{"compound": "CsMg2Zn2As3", "space_group": "P-4m2", "system": "neutral interstitial argon (Ar(i)), 32-atom host supercell, chemical potentials taken from the elemental phases", "method": "PET-OMat-S (machine-learned potential)", "defect formation energy [eV]": 2.02}
{"compound": "CrIn2Se4", "space_group": "Imma", "system": "neutral chromium antisite on the indium site (CrIn) (6-fold site), 28-atom host supercell, chemical potentials taken from the elemental phases", "method": "HSE06", "remark": "doubtful: it includes the strain energy of another functional's geometry", "defect formation energy [eV]": -0.60}
{"compound": "ordered Ge0.25Si0.75", "space_group": "P-4m2", "system": "neutral germanium monovacancy (VGe) (site 1 of 2), 48-atom supercell, Si-rich conditions", "method": "LDA", "remark": "doubtful: it includes the strain energy of another functional's geometry", "defect formation energy [eV]": 2.99}
{"compound": "L10 PdCd", "system": "neutral cadmium monovacancy (VCd), 32-atom supercell, Pd-rich conditions", "method": "PBEsol", "defect formation energy [eV]": 1.16}
{"compound": "B2 CaPd", "system": "neutral calcium monovacancy (VCa), 32-atom supercell, Ca-rich conditions", "method": "SG4", "remark": "doubtful: it includes the strain energy of another functional's geometry", "defect formation energy [eV]": 3.03}
{"compound": "Y2Co3Ge", "space_group": "P63/mmc", "system": "neutral Y vacancy, 36-atom cell, from the pure elements", "method": "optB86b-vdW", "remark": "doubtful: it includes the strain energy of another functional's geometry", "defect formation energy [eV]": 1.99}
{"compound": "TiNbWN3", "space_group": "P3m1", "system": "neutral nitrogen monovacancy (VN) (next to 3 Nb and 3 W), 24-atom host supercell, chemical potentials taken from the elemental phases", "method": "HSE06", "remark": "doubtful: it includes the strain energy of another functional's geometry", "defect formation energy [eV]": 4.02}
{"compound": "MgMoPt6", "space_group": "P4/mmm", "system": "neutral magnesium antisite on the platinum site (MgPt) (next to 4 Mo and 8 Pt), 32-atom host supercell, chemical potentials taken from the elemental phases", "method": "PET-OMAD-S (machine-learned potential)", "defect formation energy [eV]": -0.06}
{"compound": "CaCuAs", "space_group": "P-6m2", "system": "neutral interstitial oxygen (O(i)), 24-atom host supercell, chemical potentials taken from the elemental phases", "method": "r²SCAN", "defect formation energy [eV]": -3.02}
{"compound": "Li2In2SiS6", "space_group": "Cc", "system": "neutral In-on-Li antisite (site 2 of 2), 44-atom cell, from the pure elements", "method": "MS-PBEl", "remark": "doubtful: it includes the strain energy of another functional's geometry", "defect formation energy [eV]": 2.92}
{"compound": "Ga2AlAs2Sb", "space_group": "Pm", "system": "neutral arsenic monovacancy (VAs) (site 4 of 4), 24-atom host supercell, chemical potentials taken from the elemental phases", "method": "r²SCAN", "defect formation energy [eV]": 3.75}
{"compound": "La4BiAs2Se", "space_group": "P2/m", "system": "neutral As vacancy (site 1 of 2), 32-atom cell, from the pure elements", "method": "HSE06", "remark": "doubtful: it includes the strain energy of another functional's geometry", "defect formation energy [eV]": 4.26}
{"compound": "Rh2NiInC", "space_group": "P4/mmm", "system": "neutral nickel monovacancy (VNi), 30-atom host supercell, chemical potentials taken from the elemental phases", "method": "PET-OMat-S (machine-learned potential)", "defect formation energy [eV]": 0.60}
{"compound": "MgY2Sn9", "space_group": "P4/mmm", "system": "neutral yttrium monovacancy (VY), 24-atom host supercell, chemical potentials taken from the elemental phases", "method": "PBEsol", "defect formation energy [eV]": 2.18}
{"compound": "YNi3Zn2", "space_group": "Cmmm", "system": "neutral nickel monovacancy (VNi) (12-fold site), 36-atom host supercell, chemical potentials taken from the elemental phases", "method": "r²SCAN", "defect formation energy [eV]": 1.16}
{"compound": "Rb2PdCl3I", "space_group": "Amm2", "system": "neutral chlorine monovacancy (VCl) (site 1 of 2), 28-atom host supercell, chemical potentials taken from the elemental phases", "method": "r²SCAN", "defect formation energy [eV]": 2.58}
{"compound": "La2AgAl7", "space_group": "P4mm", "system": "neutral silver monovacancy (VAg), 40-atom host supercell, chemical potentials taken from the elemental phases", "method": "r²SCAN", "defect formation energy [eV]": 1.24}
{"compound": "Ti4ZnN2", "space_group": "Cmcm", "system": "neutral zinc antisite on the titanium site (ZnTi) (14-fold site), 42-atom host supercell, chemical potentials taken from the elemental phases", "method": "HSE06", "remark": "doubtful: it includes the strain energy of another functional's geometry", "defect formation energy [eV]": 2.14}
{"compound": "Mn4CrO8", "space_group": "C2/m", "system": "neutral Cr-on-Mn antisite (site 1 of 3), 26-atom cell, from the pure elements", "method": "r²SCAN+rVV10", "remark": "not the ground state", "defect formation energy [eV]": -0.70}
{"compound": "Pt3Pd4Au", "space_group": "C2/m", "system": "neutral gold antisite on the platinum site (AuPt) (next to 8 Pd and 4 Pt), 32-atom host supercell, chemical potentials taken from the elemental phases", "method": "PBEsol", "defect formation energy [eV]": 0.08}
{"compound": "Hf2IrAl3", "space_group": "R-3m", "system": "neutral hafnium monovacancy (VHf), 24-atom host supercell, chemical potentials taken from the elemental phases", "method": "PET-OMAD-S (machine-learned potential)", "defect formation energy [eV]": 2.64}
{"compound": "In7GaAs6Sb2", "space_group": "Pm", "system": "neutral interstitial oxygen (O(i)), 32-atom host supercell, chemical potentials taken from the elemental phases", "method": "SOGGA", "remark": "doubtful: it includes the strain energy of another functional's geometry", "defect formation energy [eV]": -1.33}
{"compound": "ordered Sn0.125Ge0.3125Si0.5625", "space_group": "P1", "system": "neutral tin monovacancy (VSn) (next to 1 Ge and 3 Si), 32-atom host supercell, chemical potentials taken from the elemental phases", "method": "HSE06", "remark": "doubtful: it includes the strain energy of another functional's geometry", "defect formation energy [eV]": 2.21}
{"compound": "fluorite-type NiSi2", "system": "neutral silicon monovacancy (VSi), 24-atom supercell, Si-rich conditions", "method": "LDA", "remark": "doubtful: it includes the strain energy of another functional's geometry", "defect formation energy [eV]": 1.10}
{"compound": "LiSr4Fe3O12", "space_group": "Im-3m", "system": "neutral strontium monovacancy (VSr), 40-atom host supercell, chemical potentials taken from the elemental phases", "method": "PBEsol", "defect formation energy [eV]": 9.16}
{"compound": "La2Au3AgAl4", "space_group": "P-4m2", "system": "neutral gold antisite on the aluminum site (AuAl) (site 2 of 3), 30-atom host supercell, chemical potentials taken from the elemental phases", "method": "HSE06", "remark": "doubtful: it includes the strain energy of another functional's geometry", "defect formation energy [eV]": 0.98}
{"compound": "Zr2TiGeO8", "space_group": "C222", "system": "neutral zirconium monovacancy (VZr), 48-atom host supercell, chemical potentials taken from the elemental phases", "method": "r²SCAN", "defect formation energy [eV]": 16.48}
{"compound": "Na2LiTlCl6", "space_group": "R3", "system": "neutral sodium antisite on the thallium site (NaTl), 40-atom host supercell, chemical potentials taken from the elemental phases", "method": "r²SCAN+D3(BJ)-ATM", "remark": "doubtful: it includes the strain energy of another functional's geometry", "defect formation energy [eV]": 1.43}
{"compound": "WRhPt14", "space_group": "P4/mmm", "system": "neutral Pt vacancy (site 4 of 5), 32-atom cell, from the pure elements", "method": "r²SCAN", "defect formation energy [eV]": 0.89}
{"compound": "Co4Ni3Ag", "space_group": "P-4m2", "system": "neutral nickel monovacancy (VNi) (next to 4 Ag, 4 Co and 4 Ni), 32-atom host supercell, chemical potentials taken from the elemental phases", "method": "PBEsol", "defect formation energy [eV]": 1.00}
{"compound": "HgZn3STe3", "space_group": "P3m1", "system": "neutral tellurium monovacancy (VTe) (next to 3 Hg and 1 Zn), 32-atom host supercell, chemical potentials taken from the elemental phases", "method": "r²SCAN", "defect formation energy [eV]": 1.04}
{"compound": "Zn7S5Te2", "space_group": "Cm", "system": "neutral native sulfur interstitial (S(i)), 28-atom host supercell, chemical potentials taken from the elemental phases", "method": "LDA", "remark": "doubtful: it includes the strain energy of another functional's geometry", "defect formation energy [eV]": 1.03}